Simulation summary

Task: estimate the LDA result for Nb/N co-doped BaZrO3 perovskite (1 Nb replacing Zr and 1 N replacing O per 8 f.u.) (lowest-energy configuration found, zero stress, space group P4, pseudocubic axes with a ≤ b ≤ c) (remark: the same calculation in PBEsol on the r2SCAN+rVV10 structure missed its lab check).
Answer: ε_∞ along a 5.09, ε_∞ (E ∥ b) 5.09 and optical dielectric constant along the c axis 5.28

Q: What does PBEsol give for a perovskite cell of 8 SrHfO3 units with 4 of its hafnium atoms replaced by tin (one quasirandom cell at its zero-stress lattice parameters, P-1 space group, pseudocubic axes ordered a ≤ b ≤ c) (remark: the same calculation in PBEsol on the r2SCAN+rVV10 structure missed its lab check)?
A: The ε_∞ along a is 4.35, the ε_∞ (E ∥ b) is 4.38 and the optical dielectric constant along the c axis is 4.38.

Task: estimate the PBEsol on r²SCAN+rVV10 geometries result for rutile TiO2 codoped with 1 Gd_Ti and 1 Ta_Ti per 16 f.u. (lowest-energy configuration in the search, zero-stress geometry, symmetry Cm, a ≤ b along the parent rutile axes) (remark: this method missed its lab check; the rutile cell can't hold a distortion that may lower it).
Answer: ε_∞ along a 6.97, ε_∞ (E ∥ b) 6.97 and optical dielectric constant along the c axis 8.09